We ran transition-state theory on r2SCAN+rVV10 on the reaction Si-H* + AlMe3 → Si-AlMe2* + CH4 (ligand exchange on a hydrogen-ended surface) on H-passivated Si(111) with a single H on every outermost Si atom (1.15 nm² cell) (remark: not checked against measurements) and found that its log10 of the rate of crossing the barrier in s⁻¹ (from the gas at 1 Torr, per free site, 100 °C) is -8.0, its log10 of the rate of crossing the barrier in s⁻¹ (from the gas at 1 Torr, per free site, 200 °C) is -6.3, its log10 of the rate of crossing the barrier in s⁻¹ (from the gas at 1 Torr, per free site, 300 °C) is -5.1, its log10 of the rate of crossing the barrier in s⁻¹ (from the gas at 1 Torr, per free site, 400 °C) is -4.3, its log10 of the rate constant of crossing the barrier in s⁻¹ (from the adsorbed state, 100 °C) is -1.3 and its log10 of the rate constant of crossing the barrier in s⁻¹ (from the adsorbed state, 200 °C) is 1.4. When the reaction O-HfCl3* + Me2NNH2 → O-HfCl2(NHNMe2)* + HCl (co-reactant's ligand exchange; following O-H* + HfCl4 → O-HfCl3* + HCl; the grafted Hf is bonded to one O and one OH of the surface) on low-cristobalite SiO₂(101) with 4.9 single silanol groups per square nanometre (1.63 nm² cell) is calculated with transition-state theory on r2SCAN+rVV10 (remark: this method missed its lab check on barriers; a barrierless path may exist; a lower path may exist; the products lie above the transition state; the saddle may be that of another motion), the log10 of the rate of crossing the barrier in s⁻¹ (from the gas at 1 Torr, per free site, 200 °C) is 3.2, the log10 of the rate of crossing the barrier in s⁻¹ (from the gas at 1 Torr, per free site, 300 °C) is 2.9, the log10 of the rate of crossing the barrier in s⁻¹ (from the gas at 1 Torr, per free site, 400 °C) is 2.7, the log10 of the rate constant of crossing the barrier in s⁻¹ (from the adsorbed state, 100 °C) is 1.7, the log10 of the rate constant of crossing the barrier in s⁻¹ (from the adsorbed state, 200 °C) is 4.3 and the log10 of the rate constant of crossing the barrier in s⁻¹ (from the adsorbed state, 300 °C) is 6.1.